Calculated properties

DFT-HSE06 run on Zr6PdSe2, (10-10) film, about 13 Å thick (on the ordered crystal's own axes), with Ti for the outermost Zr (remark: doubtful) finished: work function Φ = 3.20 eV
DFT-HSE06 run on Sr-Ni-Cu compound SrNiCu2 (No. 160), (11-20) surface, film 4.1 angstroms in thickness finished: work function Φ = 3.60 eV